Calculated properties

1. Ba2 In1 La1 S2 Se3 (space group Cmc2₁): PBE volume 30.6 A^3/atom
2. Cs1 Ni1 O2 (space group Cmce): r2SCAN formation energy per atom -1.26 eV/atom
3. Al1 O6 Ti2 Tl1 (space group Cmcm): r²SCAN+rVV10 formation energy per atom -2.98 eV/atom
4. Co2HfTaTe2 (space group R3m): r²SCAN+rVV10 formation energy per atom -0.31 eV/atom
5. monoclinic tricadmium tellurate: r2SCAN volume 12.6 A^3/atom
6. Cr2 F6 Zn1 (space group P2₁/c): a test of r²SCAN's magnetic order (no splitting calculated) average altermagnetic splitting ⟨ΔE⟩ from HSE06 0.000 eV
7. chromium difluoride dioxide (space group P2₁/c): r²SCAN+rVV10 formation energy per atom -2.02 eV/atom
8. Mg1 Ni2 Sb2 Ti1 (space group I-42d): PBE volume 18.1 A^3/atom